| Crystal | System | Theory | Remark | Isotropic ²⁷Al hyperfine coupling a [MHz] | Axial ²⁷Al hyperfine coupling b (A∥ = a + 2b) [MHz] |
|---|---|---|---|---|---|
| wurtzite aluminum nitride | chromium at the aluminum position (CrAl), charge +2, spin 1/2, about Cs symmetry, nucleus: Al with 4 N at 1.87 to 1.98 Å, 3.12 Å from the atom with the most spin | DD-PBE0 on HSE06 geometries | the isotropic part lacks core polarization | 4.45 | 0.56 |
| theta-alumina | fluorine at the oxygen position adjacent to an interstitial hydrogen atom (F$_\text{O}$–H$_\text{i}$), charge +1, spin 1/2, on the O site with 3 Al at a mean 1.83 Å, about C1 symmetry, nucleus: Al with 3 O at 1.73 to 1.77 Å, 1 F at 1.86 Å and 1 H at 1.98 Å, 1.98 Å from the atom with the most spin | DD-PBE0 on HSE06 geometries | this charge is never the stable one; the isotropic part lacks core polarization | 50.4 | 10.7 |